Computed values

Na4SrBr6 (space group Cmcm) by r2SCAN+rVV10 shifted to the HSE06 gap -> refractive index at long wavelengths 1.74, electronic permittivity 3.01, refractive index at 589 nm 1.77, birefringence at long wavelengths 0.013, birefringence at 589 nm 0.013, Abbe number 36
EuGa2Se2S2 (space group Cccm) by r2SCAN+rVV10 shifted to the HSE06 gap -> theoretical onset above band gap 0.11 eV, onset of direct absorption at 10 per μm 2.76 eV, direct absorption at 589 nm 0.00 per μm, efficiency of an ideal solar cell 0.5 μm thick by direct absorption 15.9 %
tetragonal Au3 La2 Sn6 (space group I4mm, no. 107) by r2SCAN -> volume 26 Å³ per atom
tetragonal Pd1 Pt1 Sn2 Sr1 (space group I-4m2, no. 119) by r2SCAN -> states at the Fermi level 0.49 per eV per atom
Cd2As3I (space group C2/c) by r2SCAN+rVV10 -> electron density of states mass 0.49 m_e, effective density of conduction states at 300 K 8.6e+18 per cm³, distance to the next conduction band 0.85 eV, hole mass 0.66 m_e, hole density of states mass 1.0 m_e, effective density of valence states at 300 K 2.5e+19 per cm³
tetragonal Nb4 Ta3 Ti1 (space group P4/mmm, no. 123) by r2SCAN -> unscreened plasma energy of free electrons 7.42 eV, lowest plasmon 13.67 eV, plasmonic quality −ε1/ε2 at 633 nm 0.32, sunlight absorbed by an opaque piece 32 %, daylight through a 10 nm film 32 %, width of hyperbolic range 0.00 eV
Tl4PoSe4 (space group C2/m) by r2SCAN+rVV10 -> hole mass (at 2° from [10−1]) 0.29 m_e, hole mass (along b) 0.31 m_e, hole mass (at 15° from [101]) 0.58 m_e
LiScGa2Cl6 (space group P21/c) by r2SCAN -> electron effective mass 2.80 electron masses
Ag2VF8 (space group C2/m) by HSE06 -> sizes of the largest moments within atomic spheres (Ag) 0.32 μB, sizes of the largest moments within atomic spheres (F) 0.16 μB
orthorhombic Pd1 S1 Se1 (space group P2_12_12_1, no. 19) by HSE06 -> theoretical band gap 0.8 eV; vs experiment: Pd1 S1 Se1 (PdS2 type): band gap 0.65 eV
hexagonal Ga2 Mg1 Rh3 (space group P6/mmm, no. 191) by r2SCAN -> field gradient Vzz (Ga) -10.2 ×10²¹ V/m², field gradient's asymmetry (Ga) 0.00, quadrupole coupling size (Ga) 42.0 MHz, highest NQR line (Ga) 21.0 MHz
orthorhombic As1 V5 (space group Cmmm, no. 65) by r2SCAN -> formation energy -0.3 eV per atom
monoclinic Au2 La2 Y3 (space group C2/m, no. 12) by r2SCAN -> bulk modulus 51 GPa
Fe(H2PO2)3 (space group R-3) by r2SCAN+rVV10 shifted to the HSE06 gap -> refractive index at long wavelengths 1.73, electronic permittivity 3.00, refractive index at 589 nm 1.76, birefringence at long wavelengths 0.072, birefringence at 589 nm 0.078, Abbe number 35
Na2Cu2Si4O11 (space group P-1) by r2SCAN shifted to the HSE06 gap -> refractive index at long wavelengths 1.54, electronic permittivity 2.37, refractive index at 589 nm 1.56, birefringence at long wavelengths 0.072, birefringence at 589 nm 0.082, Abbe number 47
monoclinic Ir1 Sn2 Y2 (space group C2/m, no. 12) by r2SCAN -> nearest neighbours (Ir–Sn) 2.66 Å, nearest neighbours (Y–Ir) 2.99 Å
Ca5MgCu2 (space group Immm) by r2SCAN -> plasma frequency 3.14 eV, rms Fermi velocity 4.18 ×10⁵ m/s, resistivity times mean free path 22.4 ×10⁻¹⁶ Ω m², lowest plasma frequency 2.83 eV, highest plasma frequency 3.43 eV, resistivity times mean free path along best axis 19.6 ×10⁻¹⁶ Ω m²
monoclinic Au9 La1 Pt3 (space group C2/m, no. 12) by HSE06 -> theoretical band gap 0.0 eV
KNaCdO2 (space group C2/m) by r2SCAN -> hole mass (along b) 1.0 m_e, hole mass (at 17° from [101]) 14 m_e
calcium-ferrite-type CaGa2O4 by r2SCAN shifted to the HSE06 gap -> refractive index at long wavelengths 1.92, electronic permittivity 3.68, refractive index at 589 nm 1.94, birefringence at long wavelengths 0.027, birefringence at 589 nm 0.027, Abbe number 50; vs experiment: CaGa2O4 (phase not stated): refractive index 1.778 (at 589 nm, greatest principal value)
hexagonal Cu1 Dy1 Ge1 (space group P6_3mc, no. 186) by r2SCAN -> bulk modulus 92 GPa
orthorhombic Ge1 Ho1 Ni1 (space group Pnma, no. 62) by r2SCAN -> shear modulus 65.4 GPa, Young's modulus 165 GPa, Poisson ratio 0.26, density 9.50 g/cm³, hydrostatic bulk modulus 116 GPa, universal anisotropy index 0.20
RbBe2VF8 (space group R-3) by r2SCAN+U -> magnetisation 0.14 T
orthorhombic Co1 P1 Ti1 (space group Pnma, no. 62) by r2SCAN -> absorption of a small sphere in water (400 to 700 nm) 12 μm²/μm³, absorption of a small sphere in water (700 to 1350 nm) 3.4 μm²/μm³